Computed values

PBEsol (partly with r2SCAN force constants) + T-matrix predicts that the point defect Ge$_{\mathrm{Mg}}$ in MgO (charge +2) (remark: not checked against measurements; the defect's scattering is probably a little low; a charged defect's resonance can depend on the cell's size) has a lowest resonance frequency of phonon scattering from scattering phase shifts, sharp and broad resonances alike of 11 THz. RPBE at r2SCAN's lattice predicts that an Al$_{\mathrm{Ga}}$-O$_{\mathrm{i}}$ pair in InGaZnO$_4$ (space group P2/m) (Ga and Zn ordered in rows, charge -2, C1 symmetry, local vibrational mode: the 3rd highest of 3 found about its light atoms) (remark: its lab check passed, but had no case like this; the structure may be metastable in r2SCAN; may lie within the host's longitudinal optical band) has an ω$_{harm}$ of 698 1/cm. HSE06 predicts that a Be$_{\mathrm{B}}$-Be$_{\mathrm{B}}$ pair in h-BN (at the measured lattice, charge 0, spin 1, about C1 symmetry, nucleus: Be with 3 N at 1.55 to 1.59 Å, part of the defect, 1.59 Å from the atom with the most spin) has a smallest in absolute value of the three ⁹Be principal hyperfine couplings of 0.73 MHz, a ⁹Be hyperfine tensor principal value intermediate in absolute size of 3.11 MHz and a principal hyperfine value of Be-9, largest in magnitude of 3.53 MHz. DD-PBE0 on HSE06 geometries gives In on Hf's site next to Nb on Hf's site in monoclinic HfO2 (space group P21/c) (charge -1, spin 1/2, about C1 symmetry, nucleus: Hf with 7 O at 2.05 to 2.25 Å, 3.3 Å from the atom with the most spin) (remark: hardly checked against measurements for such a metal; the isotropic part lacks core polarization) a ¹⁷⁷Hf isotropic hyperfine parameter a$_{iso}$ of 9.54 MHz and a ¹⁷⁷Hf anisotropic hyperfine parameter b (A∥ = a + 2b) of 0.25 MHz. HSE06 on r2SCAN geometries predicts that an O atom (bonded to 3 Zn; 3.07 Å from the defect) at interstitial H (charge +1; as a hydroxyl; nearest metals Zn at 2.4 Å, Zn at 2.4 Å, Zn at 2.5 Å, In at 2.7 Å and Zn at 2.7 Å) in amorphous In-Zn oxide (In:Zn = 1:5) (remark: such values missed their lab check; a learned potential made the glass) has a C_Q (e²qQ/h) of ¹⁷O of 2.87 MHz. HSE06 gives interstitial Si near the interface of HfO2/SiO2 on Si(001) (1.3 Å into the amorphous HfO2 from interface 2, the first interface of SiO2 with HfO2, bonded to 1 Hf + 3 O at charge +2, bonded to 3 O + 1 Si at charge 0) (remark: one site in one model; includes a wider rearrangement of the stack; its depth differs with its charge; this method missed its lab check) an effective correlation energy U (negative for negative-U behavior), charge state +1 of 0.20 eV. HSE06-D3(BJ)//r2SCAN+rVV10 predicts that the reaction I* + H* → HI(g) (recombinative desorption) at the two atoms of one dimer (Ge-I and Sn-H) on otherwise Cl-passivated Ge(001)-2×1 surface (2.56 nm² cell) (remark: not checked against measurements) has a ΔE$_{rxn}$ (separated products) of 1.91 eV, a pre-desorption reaction energy (to adsorbed products) of 1.00 eV and an energy of desorption of the gaseous product of 0.91 eV. HSE06 on r2SCAN geometries gives an O atom (bonded to 3 In and 1 Zn at 1.96 to 2.18 Å) in amorphous In-Ga-Zn oxide (In:Ga:Zn = 3:1:1) (defect-free, quenched sample 6) (remark: such values missed their lab check; a learned potential made the glass) a C_Q (e²qQ/h) of ¹⁷O of 1.85 MHz. r2SCAN+rVV10 gives a short-circuited Ru(0001)/wurtzite Al$_{0.67}$Sc$_{0.33}$N(0001)/Ru(0001) capacitor (10 cation planes thick, ordered alloy with zigzag chains of the rarer cation, hcp Ru strained to fit the film, abrupt single-domain model, at the interface that the polarization points away from) (remark: not checked against measurements) a N(film)–Ru(electrode) contacts per unit interface area of 16.9 per nm², a d$_{min}$(N_film–Ru_electrode) of 2.06 Å, a mean separation of film N and electrode Ru atoms in contact across the interface of 2.30 Å, an Al(film)–Ru(electrode) contacts per unit interface area of 13.3 per nm², a d$_{min}$(Al_film–Ru_electrode) of 2.69 Å and a mean separation of film Al and electrode Ru atoms in contact across the interface of 2.91 Å. optB86b-vdW gives a bilayer of BiTeI (Te-Bi-I from the bottom) in AbC AbC stacking (sites lettered from the bottom, anions in capitals) (remark: not checked against measurements; sensitive to the choice of valence shells) a perpendicular distance between facing atomic planes of neighbouring layers of 3.165 Å. HSE06 gives the point defect Cr$_{\mathrm{Si}}$ in zinc-blende SiGe (an ordered alloy, charge -1, spin 3/2, about C3v symmetry, nucleus: Si with 4 Ge at 2.37 to 2.41 Å, 3.87 Å from the atom with the most spin, mean of 3 alike) (remark: may be spin-contaminated; the isotropic part lacks core polarization) a ²⁹Si isotropic hf coupling (A$_{xx}$ + A$_{yy}$ + A$_{zz}$)/3 of -3.70 MHz and an anisotropic ²⁹Si hyperfine constant b (A∥ = a + 2b) of 0.31 MHz. r2SCAN predicts that a La$_{\mathrm{Ca}}$-Na$_{\mathrm{Ca}}$ pair in CaF$_2$ (space group Fm$\bar{3}$m) (charge 0) (remark: such values missed their lab check, which had only other elements) has an average change in fluorine 1s binding energy from its perfect-crystal value for 2 atoms 1.4 Å from the defect center (initial-state approximation) of 0.33 eV, an average change in fluorine 1s binding energy from its perfect-crystal value for 3 atoms 3.0 Å from the defect center (initial-state approximation) of -0.47 eV, a fluorine 1s initial-state core-level shift (CLS) in binding energy with respect to the pristine crystal, for the one atom with the lower value among 2 inequivalent types 3.1 Å from the center of the defect of -0.47 eV, a mean F 1s BE shift vs. defect-free bulk in the initial-state approximation (4 atoms 3.1 Å from the defect centre, higher-valued of 2 groups at this distance) of 0.64 eV, an average change in fluorine 1s binding energy from its perfect-crystal value for 2 atoms 4.1 Å from the defect center (initial-state approximation) of -0.51 eV and an average change in fluorine 1s binding energy from its perfect-crystal value for 2 atoms 4.2 Å from the defect center (initial-state approximation) of 0.65 eV. r2SCAN+rVV10 gives the reaction Si2H6(g) → SiH3* + SiH3* (dissociative adsorption) at two top atoms that face each other across a trough (bare Si and bare Si) on otherwise H-terminated Si(110) (1.25 nm² cell) (remark: not checked against measurements) a binding energy before reaction (negative if bound) of -0.27 eV and an energy of reaction, from isolated reactants to product of -2.38 eV. HSE06 band edges on the r2SCAN+rVV10 line-up predicts that a short-circuited Ru(0001)/HfO$_2$(111)/Ru(0001) capacitor with a polar Pca2_1 film (6 cation planes thick, hcp Ru strained to fit the film, abrupt single-domain model, polarization counted from cubic fluorite, with 1 O removed for each outermost cation at its top interface, polarized toward the top interface) (remark: this method missed its lab check) has an electron barrier height for polarization directed away from the interface of 2.40 eV, an electron barrier Φ$_e$ at the interface with positive bound polarization charge of 2.01 eV, a φ$_{Bp}$ at the interface where P points from the electrode into the film of 3.68 eV and a Schottky barrier for holes Φ$_{Bp}$ (P toward the contact) of 4.06 eV. r2SCAN predicts that the 12 non-hydroxyl O atoms (those within 4 Å of the defect) at interstitial H (charge +1; as a hydroxyl; nearest metals In at 2.6 Å, Ga at 2.6 Å, In at 2.7 Å, In at 2.8 Å and In at 3.5 Å) in amorphous indium-gallium oxide (2:1 In:Ga) (remark: not checked against measurements; a learned potential made the glass; without the cell's charged background, about 0.2 eV higher per unit of positive charge) has an average initial-state O 1s BE shift vs. the same atoms in the defect-free cell of 0.05 eV. optB88-vdW//rev-vdW-DF2 predicts that the reaction TaI5(g) + 3/2 [AlI3]2(g) + 7 H2(g) → Al3Ta(s) + 14 HI(g) (remark: this method missed its lab check, putting depositions too far uphill) has a reaction energy (electronic) of 12.84 eV, a reaction free energy ΔG(T = 200 °C, p$_i$ = 1 bar for each gas) of 9.17 eV, a reaction free energy ΔG(T = 300 °C, p$_i$ = 1 bar for each gas) of 8.51 eV and a reaction free energy ΔG(T = 400 °C, p$_i$ = 1 bar for each gas) of 7.85 eV. B3LYP-D4/C-PCM with 12 explicit outer waters gives [Co(C$_5$H$_7$O$_2$)$_2$(H$_2$O)$_2$](aq) (octahedral, quartet, ligand bound by 4 carbonyl O; ligand, in any protonation state: acetylacetonate) a d$_{mean}$(Co–O_carbonyl) of 2.085 Å, a mean Co–O(water) bond distance of 2.151 Å, a number of solute–outer water hydrogen bonds with the solute as donor of 4 and a count of accepted hydrogen bonds from outer-sphere water of 6. r2SCAN+rVV10//rev-vdW-DF2 gives the elementary step CO* → C* + O* on a CoAl(110) slab exposing both Al and Co and precovered with 6.6 CO/nm² (0.91 nm² cell) (remark: the same calculation in rev-vdW-DF2 missed its lab check on clean surfaces' barriers; the layer rearranges into a higher form than its reference, and a lower one may exist; the slab's lower magnetic state isn't used) an activation energy from the adsorbed reactant of 1.70 eV and a difference in gas-referenced transition-state energy between the covered and clean surfaces (covered − clean) of 0.23 eV. r2SCAN+rVV10 predicts that the reaction Si-O + H2O → Si-OH + H-O of one molecule with one Si-O bond in TiSi$_2$O$_6$ in non-crystalline form (at one 1.66 Å bond picked for a low transition state, with the attacked Si bonded to 4 O, and the leaving O to 1 Si and 1 Ti at an angle of 142° to the bond) (remark: this method missed its lab check on reaction energies; a learned potential made the glass; other bonds change too; the search is unsure in glasses with a metal; counted from a lower form of the glass) has a G(products) − G(reactants) at 25 °C with each gas at 1 bar of -0.22 eV, a G(products) − G(reactants) at 400 °C with each gas at 1 bar of 0.42 eV and a G(products) − G(reactants) at 900 °C with each gas at 1 bar of 1.24 eV. detailed balance with unit sticking on optB88-vdW//rev-vdW-DF2 predicts that CH$_3$F on Al-terminated NiAl(100) (remark: the same calculation in rev-vdW-DF2 missed its lab check on binding energies) has a desorption rate constant at 200 °C, log10(k/s⁻¹) of 10.7, a desorption rate constant at 300 °C, log10(k/s⁻¹) of 11.4 and a desorption rate constant at 400 °C, log10(k/s⁻¹) of 11.8. rev-vdW-DF2 gives the reaction (CH3)2NNH2* → N(CH3)2* + NH2* on Mo(110) precovered with 2.7 CH2CHCH2 per nm² (1.12 nm² cell) (remark: this method missed its lab check on clean surfaces' barriers; the layer rearranges into a higher form than its reference, and a lower one may exist; any barrier to entering the layer is left out) an apparent activation energy relative to the gas-phase reactant of -0.62 eV. CCSD(T)//ωB97X-D3(BJ) predicts that the gas-phase dissociative ionization e⁻ + Sn(nBu)Cl2 → SnCl2⁺ + nBu + 2 e⁻ (remark: not checked against measurements) has a 0 K thermochemical limit for the reaction of 10.91 eV. PBE0-D3(BJ)/SMD//B3LYP-D4 predicts that the cleavage by aqueous HCl of the Sn–N bond in a Sn(OH)$_3$-NHSn(OH)$_3$ cluster modeling the oxidized surface of tin nitride (3 further explicit waters, etchant at 1 mol/L, its parts already together, a path on which the metal first binds the new group) (remark: this method missed its lab check; includes the metal's uptake of water; the metal may hold too few waters; forms with a further bridge, which can be much lower, were left out) has a G(intermediate) − G(separated reactants) at 25 °C (bond intact, new non-aqua ligand on the metal) of -131.8 kJ mol⁻¹ and a ΔG of the product complex vs. separated reactants (25 °C) of -144.3 kJ mol⁻¹. r2SCAN+rVV10 gives an N atom (in C12H30MoN4; bonded to C and Mo, and to W of the surface; one of 2 alike) of reacted Mo(NtBu)2(NMe2)2 (split into C10H24MoN3 (on W) and C2H6N (on W)) on bare W(110) (coverage 0.67 per nm²) (remark: other products may be lower) a length of the N–C bond of 1.48 Å, a length of the N–Mo bond of 2.03 Å, a N(adsorbate)-W(surface) bond distance of 1.96 Å and a vertical distance above the highest heavy atom of the adsorbate-free surface of 2.3 Å. r2SCAN gives a Zn atom (bonded to 4 O; 3.94 Å from the defect) at an O vacancy holding one H (charge +1; as H on metal; the missing O was bonded to 1 In and 3 Zn; nearest metals In at 1.8 Å, Zn at 2.1 Å, Zn at 2.3 Å, Zn at 3.1 Å and Zn at 3.3 Å) in amorphous In-Zn oxide (In:Zn = 1:1) (remark: not checked against measurements; a learned potential made the glass; includes a lasting rearrangement of the glass; without the cell's charged background, about 0.2 eV higher per unit of positive charge; with the core hole its sign may differ) a Zn 1s BE shift (initial state only) vs. mean Zn BE of the defect-free film of -0.07 eV and an initial-state contribution to the Zn 1s binding energy shift, referenced to the same atom with no defect present of 0.07 eV. DD-r2SCAN predicts that a Be$_{\mathrm{Al}}$-H$_{\mathrm{i}}$ pair in AlN (net spin 1 μB at charge -1 and 0 μB at charge -2) (remark: one charge is never the lowest (negative U); the pair isn't bound at some charges; from an extrapolated curve; such barriers missed their lab check, and real ones can be far lower) has a ΔE$_b$ for hole capture, q = -2 (classical, from potential energy curves along the configuration coordinate) of 1.86 eV. PBEsol on HSE06 geometries gives a Si$_{\mathrm{Al}}$-Y$_{\mathrm{Al}}$ pair in alpha-Al$_2$O$_3$ (charge 0, spin 1/2, about C3 symmetry, nucleus: Y with 6 O at 2.14 to 2.17 Å, part of the defect, 2.78 Å from the atom with the most spin) (remark: this charge is never the stable one) a local spin population from Voronoi analysis of 0.065 electrons. RPBE ΔSCF on r2SCAN+rVV10 geometries predicts that an In atom (in CH3In; bonded to C, and to 3 Pt of the surface) of reacted InMe3 (split into CH3In (on Pt) and 2 × CH3 (on Pt)) on clean Pt(111) surface (coverage 0.94 per nm²) (remark: not checked against measurements; other products may be lower) has a work-function-corrected In 3d5/2 core-level shift relative to In bonded to 3 C in gaseous InMe3 (adsorbate-free surface Φ added) of -0.96 eV. optB86b-vdW on r2SCAN geometries predicts that Ti dissolved in TaN (space group P$\bar{6}$2m) (rich limits set by the pure elements or spontaneous vacancies, ignoring other compounds) (remark: the same calculation in r2SCAN missed its lab check; may not be converged with the cell's size; this route is in doubt) has an equilibrium activation energy Q for diffusion via Ta vacancies in the Ta-rich limit, measured from its lowest-energy site of 6.81 eV and an activation energy for Ta-vacancy-mediated diffusion at equilibrium under N-rich conditions, referenced to the most stable site of 4.13 eV. rev-vdW-DF2//r2SCAN+rVV10 gives the etch step (*Ge)SiBr3 + H(g) → *Ge• + SiHBr3(g) (H• breaking the last Si-Ge back bond, from the Si side) on Ge(111) capped by a monolayer of H, one on each topmost Ge (1.25 nm² cell) (remark: r2SCAN+rVV10 missed its lab check on barriers; no saddle was found; semilocal DFT tends to lower or remove radicals' barriers) an E$_a$,overall (largest rise from any state to a later one, incl. desorption) of 0.35 eV. rev-vdW-DF2 predicts that the band of the bend of CH bonded to two C and Hf (mixed with the C-C stretch of CH bonded to two C and Hf; the highest in wavenumber of 6 such; 4 modes per cell) at the reacting site after the step O-H* + HfCp2Me2 → O-Hf(C5H5)2Me* + CH4 on alpha-cristobalite SiO$_2$ (101) surface carrying 4.9 × 10¹⁴ single silanols/cm² (1.6 nm² cell) (remark: such values missed their lab check in r2SCAN+rVV10; the product may have lower forms) has an intensity-weighted mean harmonic frequency of 1428 1/cm. binary-encounter-Bethe (BEB) theory on G0W0 levels//ωB97X-D3(BJ) gives gaseous AlMe2(OEt) (name: ethoxodimethylaluminium) (remark: this method missed its lab check) a maximum total EI cross section of 17.2 Å².